{"formula": "CrV3O8", "sg": "Cm", "xc": "r²SCAN+U", "linear pressure coefficient of E_g [meV/GPa]": -3.7, "calculated derivative of the band gap with respect to ln V [eV]": 0.63, "calculated derivative of the smallest direct gap with respect to ln V [eV]": 0.22, "volume dependence of the magnetic moment, ∂ln m/∂ln V": 0.31, "inverse volume compressibility [GPa]": 172}
{"formula": "Rb4CoSi2O7", "sg": "P-1", "xc": "r²SCAN+U", "Weiss temperature [K]": -0.91}
{"formula": "ThPtAl4Ge2", "sg": "R-3m", "xc": "r²SCAN", "average Bader volume per Th atom [Å3]": 24.4, "average Bader volume per Pt atom [Å3]": 40.2, "average Bader volume per Al atom [Å3]": 7.8, "average Bader volume per Ge atom [Å3]": 32.4}
{"formula": "RaCo2(PO4)2·H2O", "sg": "C2", "xc": "r²SCAN+U", "n-type DOS effective mass [mₑ]": 29, "effective DOS N_c (T = 300 K) [cm⁻³]": 3.9e+21, "gap to the next-higher conduction band in the same spin channel [eV]": 0.03, "valence-band hole effective mass [mₑ]": 20, "effective hole mass for density of states calculations [mₑ]": 13, "effective density of states at the valence band edge at room temperature [cm⁻³]": 1.2e+21}